DFT results

[r²SCAN+rVV10//rev-vdW-DF2] the reaction Ru(dmpd)2(g) + 1/2 CH3OH(g) → Ru(s) + 2 Hdmpd(g) + 1/2 CO(g), Hdmpd: 2,4-dimethyl-1,3-pentadiene, dmpd: 2,4-dimethylpentadienyl (remark: this method missed its lab check, putting depositions too far uphill): ΔE_rxn (electronic) = -0.31 eV, reaction Gibbs energy at 200 °C with all gaseous species at partial pressures of 1 bar = -1.53 eV, reaction Gibbs energy at 300 °C with all gaseous species at partial pressures of 1 bar = -1.77 eV, reaction Gibbs energy at 400 °C with all gaseous species at partial pressures of 1 bar = -2.01 eV
[r²SCAN+rVV10//rev-vdW-DF2] the reaction Pt(CH3)2(cod)(g) + 20 N2O(g) → Pt(s) + 10 CO2(g) + 9 H2(g) + 20 N2(g), cod: 1,5-cyclooctadiene (remark: this method missed its lab check, putting depositions too far uphill): ΔE_rxn (electronic) = -45.74 eV, reaction Gibbs energy at 200 °C with all gaseous species at partial pressures of 1 bar = -60.14 eV, reaction Gibbs energy at 300 °C with all gaseous species at partial pressures of 1 bar = -62.62 eV, reaction Gibbs energy at 400 °C with all gaseous species at partial pressures of 1 bar = -65.15 eV
[optB88-vdW//rev-vdW-DF2] Mo(s) growth from the gas-phase reactants Mo(CH2CHCHCH2)3 + 3 H2 with 6 C2H4 as the gaseous by-product (remark: this method missed its lab check, putting depositions too far uphill): ΔE_rxn (electronic) = 0.11 eV, reaction Gibbs energy at 200 °C with all gaseous species at partial pressures of 1 bar = -1.90 eV, reaction Gibbs energy at 300 °C with all gaseous species at partial pressures of 1 bar = -2.37 eV, reaction Gibbs energy at 400 °C with all gaseous species at partial pressures of 1 bar = -2.83 eV
[rev-vdW-DF2] the reaction 3 WOF4(g) + 3 CO(g) → W(s) + 2 WF6(g) + 3 CO2(g) (remark: this method missed its lab check, putting depositions too far uphill): ΔE_rxn (electronic) = -1.59 eV, reaction Gibbs energy at 200 °C with all gaseous species at partial pressures of 1 bar = -0.19 eV, reaction Gibbs energy at 300 °C with all gaseous species at partial pressures of 1 bar = 0.05 eV, reaction Gibbs energy at 400 °C with all gaseous species at partial pressures of 1 bar = 0.30 eV
[rev-vdW-DF2] reaction 3/4 ZrSi2(s) + SiHCl3(g) → 5/2 Si(s) + 3/4 ZrCl4(g) + 1/2 H2(g) (remark: this method missed its lab check, putting depositions too far uphill): ΔE_rxn (electronic) = -0.47 eV, reaction Gibbs energy at 200 °C with all gaseous species at partial pressures of 1 bar = -0.63 eV, reaction Gibbs energy at 300 °C with all gaseous species at partial pressures of 1 bar = -0.66 eV, reaction Gibbs energy at 400 °C with all gaseous species at partial pressures of 1 bar = -0.70 eV
[RPBE//rev-vdW-DF2] reaction 3/2 ScCp2Cl(g) + SiH4(g) → ScSi(s) + 1/2 ScCl3(g) + 3 CpH(g) + 1/2 H2(g) (remark: this method missed its lab check, putting depositions too far uphill): ΔE_rxn (electronic) = 1.96 eV, reaction Gibbs energy at 200 °C with all gaseous species at partial pressures of 1 bar = 0.91 eV, reaction Gibbs energy at 300 °C with all gaseous species at partial pressures of 1 bar = 0.68 eV, reaction Gibbs energy at 400 °C with all gaseous species at partial pressures of 1 bar = 0.46 eV
[rev-vdW-DF2] reaction CoCp2(g) + CH3OH(g) → Co(s) + 2 CpH(g) + HCHO(g) (remark: this method missed its lab check, putting depositions too far uphill): ΔE_rxn (electronic) = 0.79 eV, reaction Gibbs energy at 200 °C with all gaseous species at partial pressures of 1 bar = -0.05 eV, reaction Gibbs energy at 300 °C with all gaseous species at partial pressures of 1 bar = -0.20 eV, reaction Gibbs energy at 400 °C with all gaseous species at partial pressures of 1 bar = -0.35 eV
[optB88-vdW//rev-vdW-DF2] reaction of gaseous Mo(PF3)6 with 4 SiHCl3(g) to give solid MoSi2, 2 SiCl4(g), 6 PF3(g) and 4 HCl(g) (remark: this method missed its lab check, putting depositions too far uphill): ΔE_rxn (electronic) = 5.25 eV, reaction Gibbs energy at 200 °C with all gaseous species at partial pressures of 1 bar = -0.23 eV, reaction Gibbs energy at 300 °C with all gaseous species at partial pressures of 1 bar = -1.27 eV, reaction Gibbs energy at 400 °C with all gaseous species at partial pressures of 1 bar = -2.29 eV
[RPBE//rev-vdW-DF2] reaction IrCp(CO)2(g) + 11/4 O3(g) → Ir(s) + 3/4 CpH(g) + 5/4 CO2(g) + 2 CO(g) + 11/4 O2(g) + 1/4 H2O(g) (remark: this method missed its lab check, putting depositions too far uphill): ΔE_rxn (electronic) = -8.43 eV, reaction Gibbs energy at 200 °C with all gaseous species at partial pressures of 1 bar = -10.72 eV, reaction Gibbs energy at 300 °C with all gaseous species at partial pressures of 1 bar = -11.18 eV, reaction Gibbs energy at 400 °C with all gaseous species at partial pressures of 1 bar = -11.63 eV
[r²SCAN+rVV10//rev-vdW-DF2] the reaction Ti(C6H6)2(g) + 2 SiHCl3(g) + 4 H2(g) → TiSi2(s) + 4/3 C6H6(g) + 2 C2H4(g) + 6 HCl(g) (remark: this method missed its lab check, putting depositions too far uphill): ΔE_rxn (electronic) = 3.65 eV, reaction Gibbs energy at 200 °C with all gaseous species at partial pressures of 1 bar = 2.03 eV, reaction Gibbs energy at 300 °C with all gaseous species at partial pressures of 1 bar = 1.64 eV, reaction Gibbs energy at 400 °C with all gaseous species at partial pressures of 1 bar = 1.26 eV
[optB88-vdW//rev-vdW-DF2] the reaction Cu(acac)2(g) → Cu(s) + 3/2 Hacac(g) + 1/2 CH2CO(g) + 1/2 C2H2(g) + 1/2 CO(g), Hacac: acetylacetone (enol), acac: acetylacetonate (remark: this method missed its lab check, putting depositions too far uphill): ΔE_rxn (electronic) = 1.74 eV, reaction Gibbs energy at 200 °C with all gaseous species at partial pressures of 1 bar = -0.01 eV, reaction Gibbs energy at 300 °C with all gaseous species at partial pressures of 1 bar = -0.33 eV, reaction Gibbs energy at 400 °C with all gaseous species at partial pressures of 1 bar = -0.65 eV
[r²SCAN+rVV10//rev-vdW-DF2] reaction Ni(acac)2(g) + 4/3 Al(CH3)3(g) → Ni(s) + 4/3 Al(acac)(CH3)2(g) + 2/3 CH3C(CH2)OH(g) + 7/6 C2H4(g) + 1/3 CO2(g), acac: acetylacetonate (remark: this method missed its lab check, putting depositions too far uphill): ΔE_rxn (electronic) = -1.85 eV, reaction Gibbs energy at 200 °C with all gaseous species at partial pressures of 1 bar = -2.61 eV, reaction Gibbs energy at 300 °C with all gaseous species at partial pressures of 1 bar = -2.77 eV, reaction Gibbs energy at 400 °C with all gaseous species at partial pressures of 1 bar = -2.92 eV